According to r2SCAN+rVV10 with HSE06 band edges, a face-centered cubic Al (111) contact to trigonal Sm2O2S (01-11) (remark: this method failed a lab check: a barrier's change between two metals on one substrate; 4f levels left out) has a φBn of 1.19 eV and a φBp of 2.74 eV.

According to DFT-r2SCAN, Hf2RuZn [Fm-3m] has a density ρ of 12.46 g cm⁻³, a formation energy ΔEcp relative to the most competing phases of 125 meV per atom, a cohesive energy (E_coh) of 5.55 eV per atom and a DOS at EF of 0.47 per eV per atom.

According to r2SCAN with HSE06 band edges, CoV on an a-HfSiO4 substrate (remark: a learned potential made the glass; doubtful) has a φBp of 4.62 eV.

According to r2SCAN+rVV10, Fm-3m RbI(100) on P-421m BaTe3(001) has a separation work of 0.167 J/m^2, a d_min (film–substrate) of 3.58 angstrom and a dipole-induced potential shift at the interface of -0.301 eV.